Simulation summary

compound  space group  case  method  remark  result  experiment
moissanite-6H (carborundum)  -  +2.4% biaxial strain in the (11-20) plane, other dimensions held  HSE06@PBE  -  calculated lowest direct bandgap 4.061 eV  unstrained SiC (3C, F-43m): smallest direct gap 5.8 eV (X5v-X1c critical point transition, assigned with band calculation, reflectivity)
molybdenum(IV) sulfide  -  two-dimensional crystal  HSE06@PBE  -  IP 6.08 eV  -
VReS2Te2  P-6m2  -  r2SCAN+D3(BJ)  -  net magnetization 0.23 μ_B/atom  -
AlGaP2  P3m1  -  GFN1-xTB (tight binding)  -  bulk modulus B_0 68 GPa  -
tetragonal PbVO3  -  spins alternating (001) planes  optB86b-vdW  doubtful: it includes the strain energy of another functional's geometry  energy difference E − E_FM (reference initialized as FM) 15.84 meV per V atom  -
calcium selenate  F-43m  -  revPBE+D3(BJ)  doubtful  hole effective mass (harmonic mean over directions) 1.899 m_e  -
TiMo2S6  -  two-dimensional crystal, on the lattice of TiSn2S6  PW91  -  electronic density of states near the Fermi level (within about 0.2 eV) 0.598 states/eV per atom  -
YSc3Al2N6  P-3m1  -  DFT-PBE  -  average volume per atom 11.0 Å^3/atom  -
SrCd2As2  P-3m1  +1% uniaxial strain along [1-100]  DFT-PBEsol  without LO-TO splitting  highest phonon wavenumber at q = 0 (without LO–TO splitting) 168 cm⁻¹  -
NiAl5  C2/m  -4.5% uniaxial strain along [100]  EAM (force field)  -  E_strained − E_unstrained 11.78 meV per atom; uniaxial normal stress (compression negative) -5.546 GPa  -
In2Ga3AuSb6  P3m1  -  PET-OMAD-S (machine-learned potential)  -  average volume per atom 30.5 Å^3/atom  -
ZrVSi2  Pmmm  -  DFT (LDA)  -  calculated band gap 0.00 eV  -